YNaP2S6 (space group P-1), neutral S monovacancy (VS) (site 3 of 6), 40-atom supercell, referenced to the pure elements by LDA (remark: doubtful: it includes the strain energy of another functional's geometry) -> defect formation energy 1.73 eV
GeSiC3 (space group Cm), neutral Si antisite on the Ge site (SiGe) (4-fold site), 30-atom supercell, referenced to the pure elements by LAK (remark: doubtful: it includes the strain energy of another functional's geometry) -> defect formation energy -1.03 eV
La4Ge3 (space group I-43d), neutral Ge interstitial (Ge_i), La-rich limit, 28-atom supercell by r2SCAN -> defect formation energy 3.19 eV
ordered InAs0.75Sb0.25 (space group P-4m2), neutral Sb monovacancy (VSb), 32-atom supercell, referenced to the pure elements by r2SCAN (remark: doubtful) -> defect formation energy 2.43 eV
Ni4Ta5P4 (space group P-1), neutral Ta monovacancy (VTa) (11-fold site), 26-atom supercell, referenced to the pure elements by SevenNet-0 (machine-learned potential) -> defect formation energy 1.24 eV
Mg3IrZn8 (space group Cm), neutral Mg vacancy (next to 1 Ir, 3 Mg and 12 Zn), 36-atom cell, from the pure elements by HSE06 (remark: doubtful: it includes the strain energy of another functional's geometry) -> defect formation energy 1.10 eV
RbKAlF5 (space group Pmmm), neutral Al vacancy, 32-atom cell, from the pure elements by LDA (remark: doubtful: it includes the strain energy of another functional's geometry) -> defect formation energy 17.96 eV
AlGa5P3As3 (space group P3m1), neutral H in an interstitial position (H_i), 36-atom supercell, referenced to the pure elements by r2SCAN+D3(BJ) (remark: doubtful: it includes the strain energy of another functional's geometry) -> defect formation energy 2.20 eV
InPd2Zr3 (space group P4/mmm), neutral Pd antisite on the In site (PdIn), 24-atom supercell, referenced to the pure elements by MS-PBEl (remark: doubtful: it includes the strain energy of another functional's geometry) -> defect formation energy 0.09 eV
GaAlS3 (space group Pnma), neutral Li interstitial, 40-atom cell, from the pure elements by SCAN (remark: doubtful: it includes the strain energy of another functional's geometry) -> defect formation energy -0.34 eV
Al3VZr2 (space group R-3m), neutral vanadium monovacancy (v_V), 24-atom supercell, referenced to the pure elements by HSE06 (remark: doubtful: it includes the strain energy of another functional's geometry) -> defect formation energy 1.90 eV
Al2In5N2P5 (space group Imm2), neutral In antisite on the Al site (InAl) (next to 4 P), 28-atom supercell, referenced to the pure elements by PBEsol -> defect formation energy 0.88 eV